Simulation summary

PBEsol predicts that the ledge along [11̄0] on the (110)-oriented surface of nickel monoaluminide (Pm3̄m, #221) (unreconstructed monolayer-high step on vicinal (2 2 1̄) with 5.7 Å wide terraces, second most favorable edge termination in PBEsol at the midpoint of the chemical potential range, 7-fold Ni as its least coordinated atom, Al-deficient by 0.5 atoms per step repeat compared with bulk plus terraces, at the 10-fold coordinated Ni atom with a 2.98 Å bond cutoff) has an outward displacement from the bulk position normal to the vicinal surface of -0.11 Å, a mean signed deviation of bond lengths from their bulk values of -2.3 % and an occupied d-band center relative to the Fermi level of -1.93 eV.